DFT results

crystal & space group & case & theory & remark & result & observed \\
\hline
Cu₂NF & P4̄m2, tetragonal & - & GGA-PBE & - & a-axis length 2.939 Å; c-axis length 5.596 Å & - \\
SrCd & - & thin film exposing the (110) face, approximately 11 Å thick & optB88-vdW & - & density of states within about 0.2 eV of the Fermi energy 0.916 states/eV per atom & - \\
PdSb2 & Pa-3 & (001) surface, 9.7 Å film & rev-vdW-DF2 & - & work function Φ 4.44 eV & - \\
TiVGe₂Si₂ & F222, orthorhombic & - & PET-MAD-S 1.6 (machine-learned potential) & - & bulk modulus K 138 GPa & - \\
β-Si₃N₄(0001) slab & P6₃/m, hexagonal & 7.3-Å-thick slab & GGA-PBE & - & specific surface energy 2.69 J/m^2 & Si3N4 (phase not stated): mean surface energy 1.8 J/m² (clean powder) \\
In & Im-3m & (001) surface, 7.4 Å film & DFT-LDA & doubtful: it includes the strain energy of another functional's geometry & specific surface energy 0.56 J/m^2 & In (I4/mmm): mean surface energy 0.63 J/m² (generally measured just below melting point) \\
α-quartz SiO₂(0001) slab & P3₂21, trigonal & 9.1-Å-thick slab & GGA-PBE & - & VBM depth below vacuum 8.37 eV & SiO2 (amorphous): ionisation energy 9.4 eV \\
beta-InSe & - & - & SevenNet-0+D3(BJ) (machine-learned potential) & - & V/N 29.8 A^3/atom & - \\
NiCo₃Si₈ & Cmmm, orthorhombic & neutral vacancy on the silicon sublattice (next to 4 Co), 24-atom supercell, referenced to the pure elements & MACE-MPA-0 (machine-learned potential) & - & E_f 1.95 eV & - \\
Zr3Co2Ni2Si5 & Pmm2 & Fe substituting for Co (next to 6 Si and 2 Zr), 1 in 4 & MACE-MPA-0 (machine-learned potential) & - & ΔE_sub 0.29 eV & - \\
HfZr3Se8 & P-3m1 & sheet, 2 layers & PBE+D3(BJ) & - & cleaving energy 0.46 J/m^2 & - \\
NaCuAs & P6₃/mmc, hexagonal & neutral vacancy on the copper sublattice, 24-atom simulation cell & DFT-LDA & doubtful & density of states within about 0.4 eV of the Fermi energy 0.583 states/eV per atom & - \\